At the HSE06 (relaxed in HSE06) level, interstitial H2 in amorphous In-Ga-O (In:Ga = 1:1) (remark: a learned potential made the glass; not checked against measurements) shows a standard deviation over sites beside voids of the lowest single-hop barrier (charge 0, from H2 to one H on metal and a hydroxyl) of 0.11 eV and a standard deviation over sites beside voids of the lowest single-hop barrier (charge 0, H2 moves to another place) of 0.39 eV. At the HISS level, H2 as a molecular interstitial in a low-density model of amorphous InGaZnO4 at 4.75 g/cm³ (remark: a learned potential made the glass; not checked against measurements) shows a standard deviation over sites beside voids of the lowest single-hop barrier (charge 0, from H2 to one H on metal and a hydroxyl) of 0.04 eV. At the DD-PBE0 level, the molecular H2 interstitial defect in a-Ga2O3 (remark: a learned potential made the glass; not checked against measurements) shows a standard deviation over sites beside voids of the lowest single-hop barrier (charge 0, from H2 to one H on metal and a hydroxyl) of 0.34 eV and a standard deviation over sites beside voids of the lowest single-hop barrier (charge 0, H2 moves to another place) of 0.21 eV. At the r²SCAN level, interstitial H2 in amorphous Ga-Zn-O (Ga:Zn = 1:2) (remark: a learned potential made the glass; not checked against measurements) shows a standard deviation over sites beside voids of the lowest single-hop barrier (charge 0, from H2 to one H on metal and a hydroxyl) of 0.21 eV and a standard deviation over sites beside voids of the lowest single-hop barrier (charge 0, H2 moves to another place) of 0.32 eV. According to HSE06 (relaxed in HSE06), (H2)_i in amorphous In–Ga–Zn–O (In:Ga:Zn = 1:2:1) (remark: a learned potential made the glass; not checked against measurements) has a standard deviation over sites beside voids of the lowest single-hop barrier (charge 0, from H2 to one H on metal and a hydroxyl) of 0.22 eV and a standard deviation over sites beside voids of the lowest single-hop barrier (charge 0, H2 moves to another place) of 0.44 eV. According to HSE06, interstitial H2 in amorphous Ga-Zn-O (Ga:Zn = 5:1) (remark: a learned potential made the glass; not checked against measurements) has a standard deviation over sites beside voids of the lowest single-hop barrier (charge 0, from H2 to one H on metal and a hydroxyl) of 0.20 eV and a standard deviation over sites beside voids of the lowest single-hop barrier (charge 0, H2 moves to another place) of 0.47 eV. At the HISS level, (H2)_i in amorphous In–Ga–Zn–O (In:Ga:Zn = 3:1:2) (remark: a learned potential made the glass; not checked against measurements) shows a standard deviation over sites beside voids of the lowest single-hop barrier (charge 0, from H2 to one H on metal and a hydroxyl) of 0.27 eV and a standard deviation over sites beside voids of the lowest single-hop barrier (charge 0, H2 moves to another place) of 0.49 eV. At the HSE06 (relaxed in HSE06) level, interstitial H2 in amorphous Ga-Zn-O (Ga:Zn = 2:1) (remark: a learned potential made the glass; not checked against measurements) shows a standard deviation over sites beside voids of the lowest single-hop barrier (charge 0, H2 moves to another place) of 0.46 eV and a standard deviation over sites beside voids of the lowest single-hop barrier (charge 0, from H2 to one H on metal and a hydroxyl) of 0.22 eV.